1. monoclinic HfO2 (P21/c), S on O's site next to Sc on Hf's site, charge 0, spin 1/2, on the O site with 3 Hf at a mean 2.08 Å, about C1 symmetry: r2SCAN on HSE06 geometries (remark: this charge is never the stable one) total spin population on the Hf atoms 0.02 electrons, total spin population on the O atoms 0.44 electrons, total spin population on the S atoms 0.52 electrons, total spin population on the Sc atoms 0.02 electrons
2. HfO₄Zr (Pc, No. 7), Hf-site Mn (Mn_Hf), polar orthorhombic phase, alternating Hf/Zr (001) layers, charge state 0, S = 3/2, approximately C1 symmetry: DD-PBE0 on HSE06 geometries total spin population on the Hf atoms 0.01 electrons, total spin population on the Mn atoms 3.03 electrons, total spin population on the O atoms -0.06 electrons, total spin population on the Zr atoms 0.02 electrons
3. HfSiO4 (I41/amd), Ti on Hf's site, charge -1, spin 1/2, about D2d symmetry: HSE06 total spin population on the Hf atoms 0.00 electrons, total spin population on the O atoms 0.07 electrons, total spin population on the Si atoms 0.01 electrons, total spin population on the Ti atoms 0.92 electrons